With HSE06 hybrid DFT, we obtain for a neutral vacancy on the Zr sublattice in rhombohedral Zr6BI12 (R-3, No. 148) (38 atoms per supercell, pure elements as reference) (remark: doubtful: it includes the strain energy of another functional's geometry) a formation energy of 2.86 eV. With PET-OMat-S (machine-learned potential), we obtain for a neutral Te vacancy in BaSrTe2 (R-3m) (28-atom cell, from the pure elements) a formation energy of 3.90 eV. With HSE06+D3(BJ), we obtain for a neutral vacancy on the Se sublattice in rhombohedral As3Se2 (R-3m, No. 166) (supercell size: 35 atoms, chemical potential limit: As-rich) (remark: doubtful: it includes the strain energy of another functional's geometry) a formation energy of -0.10 eV. With GGA-PBEsol, we obtain for a neutral Zn vacancy (next to 3 S and 1 Se) in Mg2Zn3S4Se (Cm) (30-atom cell, from the pure elements) a formation energy of 4.04 eV. Calculations on a neutral Pd-on-Nb antisite in Nb4Pd5 (I4/mmm) (27-atom cell, Pd-rich) with r2SCAN+SOC (remark: doubtful: it includes the strain energy of another functional's geometry) yield a formation energy of -0.78 eV. Calculations on a neutral native Sn interstitial in triclinic gold tin antimonide AuSn3Sb (P1, No. 1) (30 atoms per supercell, pure elements as reference) with MACE-MPA-0 (machine-learned potential) yield a formation energy of 1.06 eV. Calculations on a neutral Br-on-I antisite in Cu2HgBr3I (Cm) (35-atom cell, from the pure elements) with GGA-PBEsol yield a formation energy of -0.09 eV. With DFT-LDA, we obtain for a neutral vacancy on the Se sublattice (next to 1 Ag, 2 Na and 3 Y) in monoclinic sodium yttrium silver selenide NaY2AgSe4 (P2/m, No. 10) (32 atoms per supercell, pure elements as reference) (remark: doubtful: it includes the strain energy of another functional's geometry) a formation energy of 3.13 eV.